Calculations on Sn on In's site near the interface of amorphous HfO2 on amorphous In3GaZn2O8 (0.9 Å into the amorphous In3GaZn2O8 from interface 2, at a site bonded to 6 O, Fermi level at the VBM of amorphous In3GaZn2O8, against grey Sn and tetragonal In) with HSE06 hybrid DFT (remark: one site in one model; a hybrid's energy for a metal is a doubtful reference; not checked against measurements) yield a defect formation energy in charge state +1 of -2.10 eV. Calculations on OH adsorbed on the (211) face of iridium already covered with 1.6 cyclopentadienyl ligands per square nanometer (cell cross-section 1.82 nm^2) with r²SCAN+rVV10//rev-vdW-DF2 (remark: the same calculation in rev-vdW-DF2 missed its lab check on clean surfaces) yield a formation energy relative to H$_{2}$O(g) and H$_{2}$(g) of -0.71 eV.